{"formula": "monoclinic Ca2LaTaO6", "sg": "Pc", "xc": "r2SCAN", "cohesive energy with spin-orbit coupling [eV/atom]": 6.70}
{"formula": "tetragonal Zn3WN4", "sg": "I-42m", "xc": "r2SCAN", "cohesive energy with spin-orbit coupling [eV/atom]": 4.30}
{"formula": "monoclinic Y3IrO7", "sg": "P2_1/m", "xc": "r2SCAN", "cohesive energy with spin-orbit coupling [eV/atom]": 6.45}
{"formula": "rhombohedral KLi6IrO6", "sg": "R-3m", "xc": "r2SCAN", "cohesive energy with spin-orbit coupling [eV/atom]": 4.18}
{"formula": "alpha-HfF4", "xc": "r2SCAN", "cohesive energy with spin-orbit coupling [eV/atom]": 5.98, "lab value": "HfF4 (C2/c): cohesive energy = 5.97 eV per atom (heats of formation)"}
{"formula": "cotunnite HfO2", "sg": "Pnma", "xc": "r2SCAN", "cohesive energy with spin-orbit coupling [eV/atom]": 7.58, "lab value": "HfO2 (phase not stated): cohesive energy = 7.815 eV per atom (heats of formation)"}
{"formula": "monoclinic PtP2S6", "sg": "C2", "xc": "r2SCAN+rVV10", "cohesive energy with spin-orbit coupling [eV/atom]": 3.74}
{"formula": "Li5Pt2H9", "sg": "I4/mcm", "xc": "r2SCAN", "cohesive energy with spin-orbit coupling [eV/atom]": 2.93}
{"formula": "Pt(SO4)2", "sg": "C2/m", "xc": "r2SCAN+rVV10", "cohesive energy with spin-orbit coupling [eV/atom]": 4.21}
{"formula": "triclinic ordered Hf0.75Zr0.25O2", "sg": "P1", "xc": "r2SCAN", "cohesive energy with spin-orbit coupling [eV/atom]": 7.63}
{"formula": "La2Hf2O5S2", "sg": "I4/mmm", "xc": "r2SCAN", "cohesive energy with spin-orbit coupling [eV/atom]": 7.06}
{"formula": "Cu2WS4", "sg": "P-42m", "xc": "r2SCAN+rVV10", "cohesive energy with spin-orbit coupling [eV/atom]": 4.58}